| compound | symmetry | system | method | result |
|---|---|---|---|---|
| TaNbAs2 | R-3m | - | r²SCAN | near-Fermi-level density of states (DOS, window half-width ≈ 0.2 eV) 0.840 states/eV per atom; mean Fermi velocity ⟨vF⟩ 5.151 10⁵ m/s |
| cubic PtFe | Pm-3m | using the FeCo cell parameters | GGA-PBEsol | near-Fermi-level density of states (DOS, window half-width ≈ 0.2 eV) 1.314 states/eV per atom; mean Fermi velocity ⟨vF⟩ 4.132 10⁵ m/s; spin polarization near EF -34.39 %; elastic tensor component C11 338.6 GPa; elastic tensor component C12 579.6 GPa; elastic tensor component C44 262.3 GPa |